DFT results

Formula & Space group & Case & Functional & Result \\
\hline
monoclinic C1 Li1 N1 O1 & #8 & - & DFT (PBE) & CBM effective mass 0.70 m_e \\
monoclinic As1 In4 P3 & #8 & (010) surface plane, 8.4 Å thick film & DFT (PBEsol) & surface energy γ 0.6 J/m2 \\